{"compound": "BiPtSb", "space_group": "P3m1, No. 156", "method": "r2SCAN+D4", "E_f [eV/atom]": -0.29}
{"compound": "Zr3CeC2N2", "space_group": "P21/m, No. 11", "method": "DFT (PBEsol)", "mean atomic volume [Å³/atom]": 13.2}